HSE06 gives tetragonal zircon BVO in I4$_1$/amd (uniaxial [001] strain of +2.25%) an average Poisson strain of -0.808 %. PBEsol gives cadmium polonide in F$\bar{4}$3m a bulk modulus B of 36 GPa.